At the RPBE//rev-vdW-DF2 level, the reaction TiI* → Ti* + I* on Si/Ti-terminated Ti5Si3(0001) (remark: its magnetic state may differ from rev-vdW-DF2's; the saddle has no imaginary mode on a rigid slab) shows a reaction barrier measured from the adsorbed reactant of 0.17 eV.
According to r2SCAN+rVV10, perovskite CaTiO3:Ga,F (1 Ga_Ti + 1 F_O per 8 f.u.) (relaxed to zero stress, lowest-energy configuration sampled, SG P1) (remark: not checked against measurements) has an avg. bond distance for Ca of 2.457 angstrom, a d_min of Ca bonds of 2.305 angstrom, a Ca effective coordination number of 7.6, a maximum Ca displacement from the ideal position of 0.29 angstrom, an avg. bond distance for Ti of 1.950 angstrom and a d_min of Ti bonds of 1.803 angstrom.
At the ωB97M-V//ωB97X-D3(BJ) level, the gas-phase dissociation W(iPr)Cl5⁺ (rearranged) → WCl5⁺ + iPr (remark: not checked against measurements) shows an E_diss at 0 K of 2.55 eV.
At the BEEF-vdW on rescaled rev-vdW-DF2 geometries level, subsurface interstitial N under the Al/Ir-terminated IrAl(110) surface (2.0 N atoms/nm², most stable site 2.15 to 4.3 Å deep) (remark: the same calculation in rev-vdW-DF2 missed its lab check on pure metals; a whole plane shifted sideways, so it may depend on the slab's size) shows a ΔE_abs for NH3(g) → N(abs) + 3/2 H2(g) (negative if exothermic) of 4.14 eV and a ΔE relative to on-surface N of 2.92 eV.